Simulation summary

| crystal | system | method | remark | bonded Zn–C distance [Å] | vertical position with respect to the top non-H surface atom prior to adsorption [Å] |
|---|---|---|---|---|---|
| (101) surface of α-cristobalite SiO₂ bearing 2.4 trimethylsiloxy and 2.4 OH groups per square nanometer | Zn atom (in a molecule with no bond to the surface; bonded to 2 C) of intact adsorbed ZnEt2, surface coverage 0.61 nm⁻² | r2SCAN+rVV10 | one of several forms of this termination | 1.95 | -1.0 |